Simulation summary

formula	symmetry	method	V/N [Å³/atom]
Rb₃SnBiSb₂	Cm, no. 8	r²SCAN+rVV10	41